Computed values

r2SCAN+rVV10 gives a C atom (bonded to 3 C and Ir) of intact adsorbed (1,3-cyclohexadiene)(methylcyclopentadienyl)iridium on (2×2) phase of fcc-site O on Ir(111) at 1/4 ML coverage (surface coverage 0.98 nm⁻²) a shortest C–C bond length of 1.41 Å, a maximum bond distance r_max(C–C) of 1.49 Å, a bond length d(C-Ir) of 2.31 Å and a Δz above the uppermost heavy atom of the adsorbate-free surface of 3.0 Å.
PBE0-D3(BJ)/SMD//B3LYP-D4 predicts that the aqueous reaction with reactants HF and Si(NH2)3(NHSiH3) and products SiH3(NH2) and SiF(NH2)3 (1 M undissociated species in pure water, implicit solvent only) (remark: checked against only a few measurements; the continuum hydrates HF too weakly) has a Gibbs free energy change for the reaction at 25 °C of -81.1 kJ/mol.